Within r²SCAN+rVV10, HgH (mercury(I) hydride) (#70) is found to have a width of hyperbolic range of 1.65 eV and a mean interband ε2 from 800 to 2500 nm of 7.1. Within r2SCAN, LaMg2Pt4Al (R-3m) is found to have a width of hyperbolic range of 0.00 eV and a mean interband ε2 from 800 to 2500 nm of 50. Within r2SCAN, Ba2MgPtAu (#129) is found to have a width of hyperbolic range of 0.00 eV and a mean interband ε2 from 800 to 2500 nm of 19. Within r2SCAN, Mg6Rh2Ag (P42/mnm) is found to have a width of hyperbolic range of 0.00 eV and a mean interband ε2 from 800 to 2500 nm of 38. La3Mg2Zn (P4/mmm) was studied in r2SCAN, where its width of hyperbolic range equals 0.00 eV and its mean interband ε2 from 800 to 2500 nm equals 36. Within r2SCAN, Sc2Pt (#189) is found to have a width of hyperbolic range of 0.00 eV and a mean interband ε2 from 800 to 2500 nm of 21. Cu4Zn5Si (#12) was studied in r2SCAN, where its width of hyperbolic range equals 0.00 eV and its mean interband ε2 from 800 to 2500 nm equals 52. Zr6CoZn2 (#189) was studied in r2SCAN, where its width of hyperbolic range equals 0.00 eV and its mean interband ε2 from 800 to 2500 nm equals 43. BaIn3Ga (#107) was studied in r2SCAN, where its width of hyperbolic range equals 0.12 eV and its mean interband ε2 from 800 to 2500 nm equals 29. Y3Pt4Si4 (#71) was studied in r2SCAN, where its width of hyperbolic range equals 0.00 eV and its mean interband ε2 from 800 to 2500 nm equals 31. Within r2SCAN, Sc5CuAl4 (P4/mmm) is found to have a width of hyperbolic range of 0.00 eV and a mean interband ε2 from 800 to 2500 nm of 32. Sc3Ni8Ge (R3m) was studied in r2SCAN, where its width of hyperbolic range equals 0.00 eV and its mean interband ε2 from 800 to 2500 nm equals 44.